First-principles data

compound; symmetry; theory; K_0 [GPa]
Ti2MoPt; Fm-3m; PET-OMat-S (machine-learned potential); 187
Mg2AgZn; Fm-3m, #225; r²SCAN; 64